Compound	Symmetry	Case	Method	Remark	Result
orthorhombic PbSiC2	Pmm2	using the SnSiC2 cell parameters	r2SCAN+rVV10	-	mean distance to the nearest neighbour 1.877 Å; mean distance from the Pb site to its 4 nearest neighbours 2.569 Å
monoclinic C2H12Ga2N2	P2_1/c	pressure: 4 GPa	vdW-DF-C09	doubtful	hole mass (harmonic mean over directions) 1.666 m_e
trigonal Mn3STe2	P3m1	using the Zn3STe2 cell parameters	r²SCAN	-	net moment 2.5 μB per atom
trigonal Sn3Ge12C	P3m1	-	GFN1-xTB (tight binding)	-	lowest optical phonon at the zone centre (negative if imaginary) -92.65 cm⁻¹